Computed values

1. OH-terminated amorphous HfO2 (6.7 OH nm⁻²), reaction [C6H6N]* + InMe3 → Me* + [C6H6N]InMe2 (InMe3 = trimethylindium) at a full inhibitor layer of aniline (bound by aniline + OH* → C6H6N* + H2O; 4.2 per nm²), less one molecule per cell,, 1.19 nm² slab cell, gas phase at 10 Pa: transition-state theory on r²SCAN+rVV10 (remark: not checked against measurements; from a constrained structure, not a true saddle; one patch of a glass that a learned potential made; the products lie above the transition state; with estimated vibrations) log10 of the net rate per site in s⁻¹ at 150 °C, for this reaction in the absence of competing ones -7.2, log10 of the net rate per site in s⁻¹ at 250 °C, for this reaction in the absence of competing ones -5.4, log10 of the net rate per site in s⁻¹ at 350 °C, for this reaction in the absence of competing ones -4.8
2. bare W(110), reaction [C4H9S]* + HfI4 → I* + [C4H9S]HfI3 at a full inhibitor layer of butanethiol (bound by BuSH → C4H9S* + ½ H2; 6.1 per nm²), 1.48 nm² cell: r²SCAN+rVV10 (remark: not checked against measurements; an inhibitor lifts off the surface, over an unknown barrier; from a constrained structure, not a true saddle) TS energy relative to separated reactants 3.41 eV, reaction barrier from the adsorbed state 3.85 eV